Simulation summary

formula & symmetry & case & theory & density of states within about 0.2 eV of the Fermi energy [states/eV per atom] \\
\hline
fluorite-type CoSi2 & Fm-3m & (111) surface, 6.1 Å film & WC & 0.555 \\
(11-20)-oriented NaKGe7 surface & P3m1 & 12.6 Å film & r2SCAN & 0.215 \\
IrAsI & P3m1 & two-dimensional (2D) nanosheet, 4 layers & PBE & 0.535 \\
(001)-oriented NbHf2N3 surface & Immm & 19.0 Å film & PBEsol & 0.402 \\